Simulation summary

metal–ferroelectric–metal stack (P4mm BaTiO3 (001) film, RuAl (001) electrodes with Ru termination, short-circuited), 17 cation planes thick, ending in BaO, CsCl-type RuAl strained to fit the film, abrupt single-domain model, at the interface that the polarization points toward
functional: r²SCAN+rVV10
remark: not checked against measurements; the electrode is strained by up to 5.9%
2D density of O(film)···Ru(electrode) close contacts: 6.4 per nm²
shortest contact distance between film O and electrode Ru atoms: 2.36 Å
mean contact distance between the film's oxygen and the electrode's ruthenium atoms: 2.36 Å
2D density of Ba(film)···Ru(electrode) close contacts: 31.8 per nm²
shortest contact distance between film Ba and electrode Ru atoms: 2.67 Å
mean contact distance between the film's barium and the electrode's ruthenium atoms: 3.48 Å

tetragonal (P4mm) BaTiO3(001) sandwiched between RuO2-terminated SrRuO3(001) electrodes under short-circuit conditions, 17 cation planes thick, ending in BaO, cubic perovskite SrRuO3 strained to fit the film, abrupt single-domain model, with La in place of all the outermost cations at its top interface, polarized away from the top interface, at the interface that the polarization points away from
functional: r²SCAN+rVV10
remark: not checked against measurements
2D density of O(film)···Ru(electrode) close contacts: 6.4 per nm²
shortest contact distance between film O and electrode Ru atoms: 2.00 Å
mean contact distance between the film's oxygen and the electrode's ruthenium atoms: 2.00 Å
2D density of La(film)···O(electrode) close contacts: 25.4 per nm²
shortest contact distance between film La and electrode O atoms: 2.61 Å
mean contact distance between the film's lanthanum and the electrode's oxygen atoms: 2.61 Å

shorted MIM structure of (001)-oriented P4mm PbZr0.5Ti0.5O3 with (101)-oriented, oxygen-terminated RuO2 plates, 11 cation planes thick, ending in PbO, ordered alloy, rutile RuO2 strained to fit the film, single domain, at the interface that the polarization points away from
functional: r²SCAN+rVV10
remark: not checked against measurements; the electrode is strained by up to 5.5%; an interface reacted; the film reconstructed here
2D density of O(film)···Ru(electrode) close contacts: 6.3 per nm²
shortest contact distance between film O and electrode Ru atoms: 1.84 Å
mean contact distance between the film's oxygen and the electrode's ruthenium atoms: 2.04 Å
2D density of Pb(film)···O(electrode) close contacts: 4.2 per nm²
shortest contact distance between film Pb and electrode O atoms: 2.43 Å
mean contact distance between the film's lead and the electrode's oxygen atoms: 2.47 Å

tetragonal (P4mm) PbZr0.5Ti0.5O3(001) sandwiched between RuO2-terminated SrRuO3(001) electrodes under short-circuit conditions, 17 cation planes thick, ending in PbO, ordered alloy, cubic perovskite SrRuO3 strained to fit the film, abrupt single-domain model, at the interface that the polarization points away from
functional: r²SCAN+rVV10
remark: not checked against measurements
2D density of O(film)···Ru(electrode) close contacts: 6.3 per nm²
shortest contact distance between film O and electrode Ru atoms: 1.84 Å
mean contact distance between the film's oxygen and the electrode's ruthenium atoms: 1.87 Å

a shorted capacitor of tetragonal (P4mm) PbTiO3 (001) between RuO2-ended SrRuO3(001) electrodes, 17 cation planes thick, ending in PbO, cubic perovskite SrRuO3 strained to fit the film, abrupt single-domain model, with Ba in place of all the outermost cations at its top interface, polarized toward the top interface, at the interface that the polarization points toward
functional: r²SCAN+rVV10
remark: not checked against measurements
2D density of O(film)···Ru(electrode) close contacts: 6.6 per nm²
shortest contact distance between film O and electrode Ru atoms: 2.15 Å
mean contact distance between the film's oxygen and the electrode's ruthenium atoms: 2.15 Å
2D density of Ba(film)···O(electrode) close contacts: 26.6 per nm²
shortest contact distance between film Ba and electrode O atoms: 2.73 Å
mean contact distance between the film's barium and the electrode's oxygen atoms: 2.73 Å

a shorted capacitor of tetragonal (P4mm) PbTiO3 (001) between Ru-ended RuAl(001) electrodes, 17 cation planes thick, ending in PbO, CsCl-type RuAl strained to fit the film, abrupt single-domain model, at the interface that the polarization points away from
functional: r²SCAN+rVV10
remark: not checked against measurements; the electrode is strained by up to 8.0%
2D density of O(film)···Ru(electrode) close contacts: 6.6 per nm²
shortest contact distance between film O and electrode Ru atoms: 1.86 Å
mean contact distance between the film's oxygen and the electrode's ruthenium atoms: 1.86 Å
2D density of Pb(film)···Ru(electrode) close contacts: 6.6 per nm²
shortest contact distance between film Pb and electrode Ru atoms: 2.73 Å
mean contact distance between the film's lead and the electrode's ruthenium atoms: 2.73 Å

a shorted capacitor of polar (Pca21) Hf0.5Zr0.5O2 (111) between Ru(0001) electrodes, 6 cation planes thick, ordered alloy, hcp Ru strained to fit the film, abrupt single-domain model, polarization counted from cubic fluorite, with 1/4 O removed for each outermost cation at its top interface, polarized toward the top interface, at the interface that the polarization points away from
functional: r²SCAN+rVV10
remark: not checked against measurements
2D density of O(film)···Ru(electrode) close contacts: 11.0 per nm²
shortest contact distance between film O and electrode Ru atoms: 1.98 Å
mean contact distance between the film's oxygen and the electrode's ruthenium atoms: 2.18 Å
2D density of Zr(film)···Ru(electrode) close contacts: 17.7 per nm²
shortest contact distance between film Zr and electrode Ru atoms: 2.95 Å
mean contact distance between the film's zirconium and the electrode's ruthenium atoms: 3.43 Å

orthorhombic (Pca2_1) HfO2(001) ferroelectric capacitor with O-terminated RuO2(100) electrodes at zero bias, 8 cation planes thick, rutile RuO2 strained to fit the film, abrupt single-domain model, polarization counted from cubic fluorite, at the interface that the polarization points toward
functional: r²SCAN+rVV10
remark: not checked against measurements; an electrode reconstructed; the film reconstructed here
2D density of O(film)···Ru(electrode) close contacts: 8.9 per nm²
shortest contact distance between film O and electrode Ru atoms: 1.85 Å
mean contact distance between the film's oxygen and the electrode's ruthenium atoms: 2.07 Å
2D density of Hf(film)···O(electrode) close contacts: 11.5 per nm²
shortest contact distance between film Hf and electrode O atoms: 2.03 Å
mean contact distance between the film's hafnium and the electrode's oxygen atoms: 2.12 Å

a shorted capacitor of tetragonal (P4mm) KNbO3 (001) between Ru-ended RuAl(001) electrodes, 17 cation planes thick, ending in NbO2, CsCl-type RuAl strained to fit the film, abrupt single-domain model, at the interface that the polarization points away from
functional: r²SCAN+rVV10
remark: not checked against measurements; the electrode is strained by up to 5.8%
2D density of O(film)···Ru(electrode) close contacts: 12.7 per nm²
shortest contact distance between film O and electrode Ru atoms: 2.08 Å
mean contact distance between the film's oxygen and the electrode's ruthenium atoms: 2.08 Å
2D density of Nb(film)···Ru(electrode) close contacts: 25.4 per nm²
shortest contact distance between film Nb and electrode Ru atoms: 2.89 Å
mean contact distance between the film's niobium and the electrode's ruthenium atoms: 2.89 Å

shorted metal-ferroelectric-metal structure of Pca2_1 ZrO2(111) with Ru(0001) as top and bottom electrodes, 4 cation planes thick, hcp Ru strained to fit the film, abrupt single-domain model, polarization counted from cubic fluorite, at the interface that the polarization points away from
functional: r²SCAN+rVV10
remark: not checked against measurements
2D density of O(film)···Ru(electrode) close contacts: 10.9 per nm²
shortest contact distance between film O and electrode Ru atoms: 1.97 Å
mean contact distance between the film's oxygen and the electrode's ruthenium atoms: 2.17 Å
2D density of Zr(film)···Ru(electrode) close contacts: 32.8 per nm²
shortest contact distance between film Zr and electrode Ru atoms: 2.97 Å
mean contact distance between the film's zirconium and the electrode's ruthenium atoms: 3.45 Å